Q: What does DFT-r2SCAN give for Er2Pd3Al9 (Cmcm)?
A: The average volume per atom is 17 A^3/atom.

Task: estimate the DFT-r2SCAN result for Y2Ta3Ge4 (P2_1/c).
Answer: theoretical band-gap energy 0.0 eV

Q: What does DFT-r2SCAN give for an Al interstitial (Al_i) in Hf8N5 (P-4m2)?
A: The binding energy of a single interstitial Al atom is -3.82 eV, the voltage for inserting one aluminum atom is -1.27 V, the effective volume of one added aluminum atom is 16.4 Å³ and the change in total cell magnetisation on addition of one aluminum atom is 0.00 μB.

Q: What does optB86b-vdW give for Ge2Te3 (R-3m)?
A: The enthalpy of formation is 0.0 eV/atom.

Q: What does DFT-HSE06 give for Hg3TeS2 (Cc)?
A: The theoretical minimum direct band gap is 0.09 eV, the mass density is 7.62 g/cc and the formation energy with respect to competing phases is 20 meV atom⁻¹.

Q: What does r2SCAN+rVV10 give for LiScBr4 (P2/m)?
A: The enthalpy of formation is -1.9 eV/atom.

Task: estimate the DFT-r2SCAN result for the (20-21) surface of GdGa3 (P6_3/mmc).
Answer: work function 4.0 eV

Task: estimate the r2SCAN+rVV10 result for La2BiN (P4/nmm).
Answer: net magnetic moment μ 0.0 μB/atom

Q: What does DFT-HSE06 give for Pd8In2Te (P4/mmm)?
A: The theoretical band-gap energy is 0.0 eV.

Q: What does r2SCAN, harmonic give for Sc3GaO6 (R-3)?
A: The softest optical mode frequency at the Γ point (r2SCAN, negative for an unstable mode) is 149 cm-1, the ω_max(Γ) (r2SCAN, no LO-TO splitting) is 693 cm-1, the lowest cell-doubling phonon frequency (r2SCAN, negative if imaginary) is 105 cm-1, the frequency of the most unstable phonon mode from r2SCAN (negative, or 0 if all modes are stable) is 0 cm-1, the maximum phonon energy ħω_max (r²SCAN) is 726 cm-1 and the average phonon frequency (r2SCAN) is 378 cm-1.

Task: estimate the DFT-r2SCAN result for Cu4Al3 (R-3).
Answer: compression modulus 142 GPa

Task: estimate the DFT-HSE06 result for CuCdGaS3 (I-42d).
Answer: theoretical minimum direct band gap 1.85 eV and theoretical E_g^SOC 1.85 eV

Q: What does DFT-r2SCAN give for Be (P63/mmc) (no spin)?
A: The mass density is 1.89 g/cc, the energy of cohesion is 3.80 eV/atom and the DOS(E_F) is 0.056 per eV per atom.
As measured, Be (P63/mmc) has a density of 1850 kg/m³ (at STP) and a cohesive energy of 3.33 eV per atom (0 K).

Task: estimate the r2SCAN+rVV10 result for EuBe2N2 (I4/mcm) (remark: the magnetic order is undecided).
Answer: maximum local magnetic moment 6.73 μB, magnetization 1.45 T, spin polarization ratio at the Fermi energy (absolute value) 96 % and energy of the lowest non-ferromagnetic order relative to the ferromagnetic state 1 meV per magnetic atom

Task: estimate the DFT-r2SCAN result for GaAlSe3 (Cc).
Answer: net magnetic moment μ 0.0 μB/atom

Q: What does DFT-r2SCAN give for KAsClF3 (Pbca)?
A: The enthalpy of formation is -2.3 eV/atom.

Q: What does DD-r2SCANH with spin-orbit coupling give for Ba2ZrO4 (Pbam)?
A: The excess of the smallest direct bandgap over the fundamental bandgap at the DD-r2SCANH level is 0.11 eV.

Q: What does DFT-r2SCAN give for a neutral Cu vacancy in LiIrCu (C2/m) (Cu-rich)?
A: The E_form is 0.6 eV.

Q: What does DFT-r2SCAN give for AgBe8Sn3Si4As16 (I-4)?
A: The average volume per atom is 20 A^3/atom.

Q: What does DFT-r2SCAN give for the (132) surface of Ta3W2Os (Cmmm)?
A: The work function is 4.8 eV.

Q: What does RPBE give for the (11-3) surface of TiNi3Si2 (C2/m)?
A: The E_ads of OH (RPBE) is -0.83 eV, the DFT (RPBE) adsorption energy for Cl* is -1.48 eV and the RPBE adsorption energy difference ΔE_Cl − ΔE_OH is -0.654 eV.

Task: estimate the DFT-r2SCAN result for Ba2OTe (P4/nmm) (remark: no self-trapped carrier was found).
Answer: stabilization energy due to electron self-trapping 0.00 eV and self-trapping energy of a metal- or metalloid-centered electron polaron 0.00 eV

Q: What does DFT-r2SCAN give for the (0001) surface of La5Ge3 (P6_3/mcm)?
A: The surface formation energy is 0.8 J m-2.

Q: What does r2SCANh give for hexagonal La2O3 (P-3m1)?
A: The net magnetic moment μ is 0.0 μB/atom.

Q: What does HSE06 with spin-orbit coupling where it matters, averaged at 300 K, over all directions give for chalcopyrite CdSiAs2?
A: The average hole effective mass (HSE06) is 0.30 mₑ.

Q: What does a search for hops corrected in HSE06 (with a learned potential, which alone relaxed some or all structures) give for ZnWO4 (P2/c)?
A: The HSE06 migration barrier of interstitial Cu along the lowest-energy path is 0.239 eV.

Task: estimate the DFT-r2SCAN result for the neutral Hf vacancy (V_Hf) in Sc5HfRh6 (Cmmm).
Answer: change in total supercell magnetisation on introducing a vacancy 0.00 μB

Q: What does DFT-r2SCAN give for SrAu2Ga2 (P4/nmm)?
A: The net magnetic moment μ is 0.0 μB/atom.

Q: What does r2SCAN+U+rVV10 give for CrGeSbO6 (P4_2nm)?
A: The maximum local magnetic moment is 2.42 μB, the magnetization is 0.00 T and the energy of the lowest non-ferromagnetic order relative to the ferromagnetic state is -2 meV per magnetic atom.

Task: estimate the DFT-PBEsol result for Y4BiTe3 (I4/mmm).
Answer: compression modulus 67 GPa

Q: What does DFT-r2SCAN give for Ba3Zr2O7 (I4/mmm) (remark: no self-trapped carrier was found)?
A: The stabilization energy due to electron self-trapping is 0.00 eV.

Task: estimate the DFT-r2SCAN result for ZrBe16Ge15As32 (P-4).
Answer: enthalpy of formation -0.2 eV/atom